Computed values

Formula	Space group	Functional	Remark	Maximum zone-center phonon frequency (no LO-TO splitting) [cm-1]
Ni5SbTe2	I4/mmm, no. 139	r2SCAN+rVV10	without LO-TO splitting	267